crystal & symmetry & method & net magnetic moment [μB per atom] \\
\hline
β-Li3PO4 & Pmn21 & r²SCAN & 0.00 \\